{"formula": "palladium silicide", "sg": "No. 189", "case": "migration of the niobium interstitial", "xc": "optB86b-vdW on r2SCAN geometries", "remark": "not checked against measurements; a lower, disordered structure isn't counted", "migration barrier (along [001]) [eV]": 2.33, "migration barrier (in all three dimensions) [eV]": 3.24, "solution energy at the highest saddle (against bulk Nb) [eV]": 3.71}
{"formula": "h-boron nitride", "sg": "No. 194", "case": "B_N–B_N pair, at the measured lattice, charge -1, spin 1/2, about Cs symmetry, nucleus: N with 3 B at 1.38 to 1.43 Å, 2.53 Å from the atom with the most spin", "xc": "r2SCAN on HSE06 geometries", "remark": "in a test radical the isotropic part was over 25% off the all-electron value", "isotropic ¹⁴N hyperfine coupling a [MHz]": -1.19, "axial ¹⁴N hyperfine coupling b (A∥ = a + 2b) [MHz]": -0.33}
{"formula": "Si/Ti-terminated TiSi(210) with one Ti atom 5.1 Å below the surface replaced by H", "case": "axes b < c < a, H sits at the side of the vacancy, whose formation is included", "xc": "rev-vdW-DF2", "remark": "this method missed its lab check on pure metals", "substitution energy (H taken from gaseous ½ H2, Ti returned to solid Ti) [eV]": 3.19}
{"formula": "the reaction hfac* + N2H4* → Hhfac* + NH2NH* on Ir(100)", "case": "Hhfac: hexafluoroacetylacetone (enol), hfac: hexafluoroacetylacetonate", "xc": "RPBE//rev-vdW-DF2", "activation barrier from the separately adsorbed reactants [eV]": 0.59}
{"formula": "silicon carbide", "sg": "No. 186", "case": "Mg_Si at a 90° Si-core Shockley partial on the (0001) basal plane, 4H polytype, Burgers vector 1/3⟨1-100⟩, line along ⟨11-20⟩, glide plane (0001), core structure: glide set, with the single-period reconstruction, one defect per 12.3 Å of line", "xc": "HSE06 on r2SCAN geometries", "remark": "not checked against measurements", "most stable charge state (at the core, Fermi level at mid-gap) [e]": 0.00, "most stable charge state (in the bulk, Fermi level at mid-gap) [e]": -2, "transition level above the bulk valence band (+1/0, at the core) [eV]": 0.89, "transition level above the bulk valence band (0/-1, at the core) [eV]": 1.93, "transition level above the bulk valence band (-1/-2, at the core) [eV]": 1.99, "transition level above the bulk valence band (+1/0, in the bulk) [eV]": 0.32}
{"formula": "amorphous In-Zn mixed oxide with a molar In-to-Zn ratio of 1:2", "case": "O atom (bonded to 4 Zn; 3.18 Å from the defect) at an O vacancy (charge +2; the missing O was bonded to 2 In and 2 Zn; nearest metals Zn at 2.1 Å, Zn at 2.3 Å, In at 2.4 Å, In at 2.4 Å and Zn at 2.8 Å)", "xc": "r2SCAN", "remark": "not checked against measurements; a learned potential made the glass; includes a lasting rearrangement of the glass; without the cell's charged background, about 0.2 eV higher per unit of positive charge; with the core hole its sign may differ", "initial-state O 1s binding-energy shift (relative to its element's mean in the defect-free film) [eV]": -0.32, "initial-state O 1s binding-energy shift (relative to the same atom without the defect) [eV]": -0.03}
{"formula": "bare MgO(100) slab", "case": "etch step *Mg + *OH + HCl(g) → *Mg-Cl + H2O(g) (HCl turning OH into H2O; once the site has reacted with 1 HCl), 1.41 nm² slab model", "xc": "HSE06-D3(BJ)//r2SCAN+rVV10", "remark": "not checked against measurements; includes a rearrangement after desorption; the product is barely a minimum", "desorption energy of the gaseous product [eV]": 0.17}
{"formula": "the reaction SiH4* → SiH3* + H* on Rh(111) precovered with 11.9 F per nm²", "case": "1.01 nm² cell", "xc": "rev-vdW-DF2", "remark": "this method missed its lab check on clean surfaces' barriers; it may split as it lands", "activation barrier from the adsorbed reactant [eV]": 0.61}
{"formula": "Si0.5Ge0.5(100)-(2×1), with one Cl on each dimer atom", "case": "etch step Cl2(g) → Cl (held as an anion, near the surface but with no covalent bond to it) + Cl (on the site's own Ge and its neighbour Si), with the surface's Ge-Si (the named bond) parted (the first reaction of Cl2 near the Ge-Si dimer bond of (*Si)2(*SiCl)GeCl), near the site: one Si atom starts bonded to Cl at 2.04, Ge at 2.38, Ge at 2.39, Ge at 2.46 Å, 1.22 nm² cell", "xc": "transition-state theory on HSE06-D3(BJ)//r2SCAN+rVV10", "remark": "r2SCAN+rVV10 missed its lab check on barriers; another bond may react more easily; one random arrangement of the alloy", "log10 of the rate of crossing the barrier in s⁻¹ (from the gas at 1 Torr, per free site, 25 °C)": -6.3, "log10 of the rate of crossing the barrier in s⁻¹ (from the gas at 1 Torr, per free site, 250 °C)": -2.6, "log10 of the rate of crossing the barrier in s⁻¹ (from the gas at 1 Torr, per free site, 600 °C)": -0.4, "log10 of the rate constant of crossing the barrier in s⁻¹ (from the adsorbed state, 25 °C)": 0.3, "log10 of the rate constant of crossing the barrier in s⁻¹ (from the adsorbed state, 250 °C)": 5.2}
{"formula": "α-cristobalite SiO2(101) with 4.9 single silanols per nm²", "case": "reaction O-Ge(OEt)3* + NH3 → O-Ge(NH2)(OEt)2* + EtOH (co-reactant's ligand exchange; following O-H* + Ge(OEt)4 → O-Ge(OEt)3* + EtOH; the grafted Ge is bonded to one O of the surface), 1.63 nm² cell", "xc": "HSE06-D3(BJ)//r2SCAN+rVV10 with a CCSD(T) cluster correction", "remark": "not checked against measurements", "adsorption energy before reaction (negative if bound) [eV]": -0.73, "reaction energy (from the separated reactants to the separated products) [eV]": 0.55, "reaction energy (from the separated reactants to the adsorbed products, before desorption) [eV]": -0.28, "desorption energy of the gaseous product [eV]": 0.83}
{"formula": "one-layer AgScP2Se6 sheet adopting the CuInP2S6 structure", "case": "relaxed from a polar start, dipole up", "xc": "r2SCAN", "remark": "the same calculation in r2SCAN+rVV10 missed its lab check; it has no polar well", "height of the mobile cation above the layer's middle [Å]": -0.002}
{"formula": "gallium(III) nitride", "case": "Va_Ga–S_N pair, spin state with total moment 1 μB for defect charge -1 and 0 μB for defect charge -2", "xc": "DD-r2SCAN", "transition level above valence band (-1/-2) [eV]": 2.19, "transition level below conduction band (-1/-2) [eV]": 1.50}
{"formula": "amorphous Ga-Zn oxide (Ga:Zn = 1:1)", "case": "O atom (bonded to 3 Ga and 1 Zn; to 2 Ga and 1 Zn without the defect; 2.92 Å from the defect) at an O vacancy (charge +2; the missing O was bonded to 2 Ga and 1 Zn; nearest metals Zn at 2.0 Å, Ga at 2.2 Å, Ga at 2.9 Å, Zn at 3.3 Å and Ga at 3.5 Å)", "xc": "LAK on r2SCAN geometries", "remark": "such values missed their lab check; a learned potential made the glass", "quadrupole coupling C_Q of ¹⁷O [MHz]": 2.38}
{"formula": "In-Ga-Zn oxide (amorphous, 2:1:1 metal atomic ratio)", "case": "O atom (bonded to 1 In, 1 Ga and 1 Zn; 3.76 Å from the defect) at an O vacancy holding one H (charge -1; as H on metal; the missing O was bonded to 3 In and 1 Zn; nearest metals In at 1.8 Å, In at 2.1 Å, Zn at 2.2 Å, In at 2.3 Å and Ga at 3.2 Å)", "xc": "HSE06 on r2SCAN geometries", "remark": "such values missed their lab check; a learned potential made the glass; it may ionize in a larger cell; metals trap two of the electrons, and in HSE06 such forms are almost never as stable as charge +1; the sign means little, as η is near 1", "quadrupole coupling C_Q of ¹⁷O [MHz]": 5.03}
{"formula": "initially bare VN(100) after substitution of 3.0 N per nm², each by 3 Cl", "case": "A = 0.67 nm² per surface cell", "xc": "r2SCAN+rVV10", "remark": "a rebuilt layer, which a real surface needn't reach; its electronic state is in doubt", "mean Bader charge (added Cl bonded to 2 V) [e]": -0.62, "mean Cl-V bond length (added Cl bonded to 2 V) [Å]": 2.396}
{"formula": "single Ru adatom at a close-packed step on vicinal Pt(100)", "xc": "transition-state theory on r2SCAN+rVV10", "remark": "this method missed its lab check on barriers", "rate per path of hopping along the step's foot (25 °C) [s⁻¹]": 0.043, "rate per path of hopping along the step's foot (100 °C) [s⁻¹]": 29, "rate per path of hopping along the step's foot (250 °C) [s⁻¹]": 48000, "rate per path of hopping along the step's foot (400 °C) [s⁻¹]": 2.9e+06}
{"formula": "luzonite Ga3AlAs4", "sg": "P-43m", "case": "interstitial Zn, an ordered alloy", "xc": "r2SCAN with HSE06 band edges", "remark": "a lower state may be missing; such peaks were too low in GaN", "emission peak if radiative (hole capture at charge +1) [eV]": 0.81}
{"formula": "aluminum nitride", "case": "Zr_Al–Hf_Al pair, ground-state configuration in each charge state", "xc": "HSE06", "remark": "not checked against measurements", "change in formation energy at a hydrostatic volume change of -1.5% (charge -1, Fermi level at the valence band top) [meV]": 370, "change in formation energy at a hydrostatic volume change of +1.5% (charge -1, Fermi level at the valence band top) [meV]": -362, "change in formation energy at -2% biaxial strain in the (001) plane (charge -1, Fermi level at the valence band top) [meV]": 1277, "change in formation energy at +2% biaxial strain in the (001) plane (charge -1, Fermi level at the valence band top) [meV]": -1252, "change in formation energy at -1% strain under uniaxial stress along [100] in the most favourable orientation (charge -1, Fermi level at the valence band top) [meV]": 211, "change in formation energy at +1% strain under uniaxial stress along [100] in the most favourable orientation (charge -1, Fermi level at the valence band top) [meV]": -260}
{"formula": "sublimation Al2(CH2SiMe3)4(dmae)2(s) → Al2(CH2SiMe3)4(dmae)2(g) (CH2SiMe3 has SMILES C[Si](C)(C)[CH2-])", "case": "molecular solid, C2/c, 2 f.u. per primitive cell, assumed isostructural with the indium analogue", "xc": "rev-vdW-DF2", "remark": "this method missed its lab check on differences between like compounds; this functional's sublimation energies depend on the pseudopotentials", "static sublimation energy (no vibrations) [kJ/mol]": 180.3, "sublimation enthalpy at 298 K (estimated as the static energy minus 2RT) [kJ/mol]": 175.3, "energy to separate the crystal into unrelaxed molecules [kJ/mol]": 188.0, "energy change of a free molecule on relaxing from its shape in the crystal [kJ/mol]": -7.7}
{"formula": "monoclinic HfO2", "sg": "P21/c", "case": "Br on O's site, on the 4e site with 3 Hf + 1 O neighbours at a mean 2.19 Å", "xc": "r2SCAN", "distance from the Br atom to its nearest neighbour, O (charge +3) [Å]": 2.04, "displacement of the Br atom from the lattice site (charge +3) [Å]": 1.49}
{"formula": "(0001) slab of GaN in the wurtzite structure between the SrO faces of shorted SrVO3(001) electrodes", "case": "ferroelectric thickness 8 cation layers, mismatch strain applied to the cubic perovskite SrVO3, abrupt junctions, one domain", "xc": "LDA on r2SCAN+rVV10 geometries", "remark": "the same calculation in r2SCAN+rVV10 missed its lab check; an electrode reconstructed; sensitive to spin; carriers spilled into the film in r2SCAN+rVV10, so barriers and fields reflect a pinned band edge, not the interface; includes any change in the interface's bonding", "change in the electron barrier on polarization switching (pointing away from the electrode minus toward it) [eV]": 2.76}
{"formula": "ordered Ga0.875Al0.125As", "sg": "No. 216", "case": "point defect Cu_i, alloy with ordered site occupancies", "xc": "HSE06", "remark": "a lower state may be missing; this method missed its lab check", "highest stable charge [e]": 1, "lowest stable charge [e]": 0.00}
{"formula": "corundum (aluminum oxide)", "case": "Si_Al–Ca_Al pair, charge -1, spin 1/2, about C1 symmetry, nucleus: Al with 6 O at 1.83 to 2.02 Å, 3.43 Å from the atom with the most spin", "xc": "HSE06", "remark": "this charge is never the stable one", "quadrupole coupling eQVzz/h of ²⁷Al [MHz]": 2.91, "field-gradient asymmetry η": 0.18, "net spin on the atom (in its Voronoi cell) [electrons]": 0.007, "net s spin on the atom (in its PAW sphere) [electrons]": 0.003, "net p spin on the atom (in its PAW sphere) [electrons]": 0.003, "net d spin on the atom (in its PAW sphere) [electrons]": 0.001}
{"formula": "ordered Hf0.5Zr0.5O2", "sg": "No. 7", "case": "N_O–La_Zr pair, alloy with ordered site occupancies, energetically preferred defect structure taken separately for each charge", "xc": "r2SCAN", "remark": "the supercell may bias an open shell's anisotropy; not checked against measurements", "slope of the formation energy with tensile biaxial strain in the (001) plane (charge +1, Fermi level at the valence band top) [meV/%]": -285, "slope of the formation energy with tensile strain under uniaxial stress along [100] (charge +1, Fermi level at the valence band top) [meV/%]": -131}
{"formula": "clean silver (111) surface", "case": "ordered monolayer of the alcohol C8H18O (R-OH → RO* + ½ H2, R = octyl), areal density 3.97 nm⁻², 2-molecule supercell", "xc": "rev-vdW-DF2", "number of gauche bonds in the tails [per cell]": 0, "mean number of bonds to the surface [per molecule]": 3, "mean bond length from the molecule's O to the surface's Ag [Å]": 2.31}
{"formula": "one N atom on suspended monolayer hexagonal BN with a single B vacancy, its 3 rim atoms substituted with O", "xc": "RPBE-D3(0) on r2SCAN+rVV10 geometries", "remark": "r2SCAN+rVV10 missed the one such barrier measured; the highest hop lies on one face, not in the crossing; the atom probably desorbs more easily than it passes; the top is a crossing of two spin states, not a saddle; changing places with one of the sheet's atoms may be far easier; a lower state that displaces an atom of the sheet isn't counted; partly strain, at r2SCAN+rVV10's lattice constant", "barrier to pass through the sheet from its deepest site [eV]": 1.41}
{"formula": "β-Si3N4(0001) functionalized with NH2 at 6.0/nm² and NH at 6.0/nm²", "case": "band of the antisymmetric Si-N stretch of N bonded to Hf and three Si (mixed with the skeletal bend at Si bonded to four N; the higher in wavenumber of 2 such; 4 modes per cell) at the reacting site after the step N-Hf(NH2)(NMe2)2* + NH3 → N-Hf(NH2)2(NMe2)* + HNMe2 (earlier: Hf(NMe2)4 binds at N-H and loses NMe2 as HNMe2, then NH3 replaces the grafted group's NMe2 with NH2, releasing HNMe2), A_cell = 1.5 nm²", "xc": "rev-vdW-DF2", "remark": "the product may have lower forms", "mean length of the stretching bonds [Å]": 1.754}
{"formula": "aqueous-phase scission of the aluminum–oxygen bond in AlCl2(H2O)-OAl(OH)2(H2O) (a molecular model for Al2O3) by HF", "case": "plus 3 explicit H2O, etchant conc. 1 M, route beginning with attachment of the incoming group to the metal", "xc": "PBE0-D3(BJ)/SMD//B3LYP-D4", "remark": "this method missed its lab check; the change with temperature is unreliable; the metal has fewer neighbors than in many solids, so may react far more easily than its film; the metal may hold too few waters; ωB97M-V's barriers on metals are below measured ones; forms with a further bridge, which can be much lower, were left out", "log10 of the Eyring rate per bond in s⁻¹ (80 °C, 1 mol/L of etchant)": 5.6}
{"formula": "amorphous In-Ga mixed oxide with a molar In-to-Ga ratio of 1:1", "case": "O atom (bonded to 4 In at 2.11 to 2.35 Å), no defects, quench #7", "xc": "r2SCAN with semicore states", "remark": "such values missed their lab check; a learned potential made the glass", "quadrupole coupling C_Q of ¹⁷O [MHz]": 1.50}
{"formula": "decomposition of surface-bound HCOOH to surface-bound CHOH and O on Mo(110) with 2.7 coadsorbed N(CH3)2 per nm²", "case": "lateral cell area: 1.12 nm²", "xc": "r2SCAN+rVV10//rev-vdW-DF2", "remark": "the same calculation in rev-vdW-DF2 missed its lab check on clean surfaces' barriers; the barrier may be too high, as the path starts above the reactants' lowest state; any barrier to entering the layer is left out", "energy of the transition state relative to the gas-phase reactant [eV]": -1.40}
{"formula": "In-Ga-Zn oxide (amorphous, 1:3:6 metal atomic ratio)", "case": "Zn atom (bonded to 4 O; 3.08 Å from the defect) at an O vacancy (charge 0; the missing O was bonded to 2 Ga and 1 Zn; nearest metals Ga at 1.0 Å, Ga at 2.0 Å, Zn at 2.4 Å, Zn at 3.1 Å and Zn at 3.6 Å)", "xc": "r2SCAN", "remark": "such values missed their lab check; a learned potential made the glass", "quadrupole coupling C_Q of ⁶⁷Zn [MHz]": -20.3, "field-gradient asymmetry η": 0.78}
{"formula": "molybdenum phosphide", "sg": "No. 187", "case": "point defect N_i, most stable interstitial site, N with 1 P + 3 Mo neighbours, P host atoms relaxed away from ideal sites, relative to gas-phase N2", "xc": "PBEsol on rescaled r2SCAN geometries", "remark": "not checked against measurements", "solution energy (without zero-point energy) [eV]": 2.50, "solution energy (with zero-point energy from r2SCAN) [eV]": 2.55}